pristine am-InGaZnO4 surface, Si atom (in a molecule with no bond to the surface; bonded to 3 H and Si; one of 2 alike) of intact adsorbed Si2H6, 0.86 nm⁻² coverage by r2SCAN+rVV10 (remark: one small patch, and a learned potential made the glass; at best metastable, as a reacted form is lower) => smallest bonded Si–H distance 1.48 Å, longest Si–H bond length 1.50 Å, interatomic distance between bonded Si atoms 2.35 Å, z coordinate relative to the highest non-hydrogen atom of the slab without adsorbate -0.1 Å